{"formula": "the reaction ZrCpCl3* + H* → ZrCl3* + CpH* on Al-terminated D023-ZrAl3(110)", "xc": "harmonic transition-state theory on RPBE//rev-vdW-DF2", "remark": "only an estimate, as no saddle converged", "common logarithm of the rate constant of the forward reaction in s⁻¹ per site, at 200 °C and unit coverages": -8.5, "common logarithm of the rate constant of the forward reaction in s⁻¹ per site, at 300 °C and unit coverages": -4.8, "common logarithm of the rate constant of the forward reaction in s⁻¹ per site, at 400 °C and unit coverages": -2.2, "log10 of the reverse rate constant in s⁻¹ at 300 °C, per site at unit coverages": 0.0}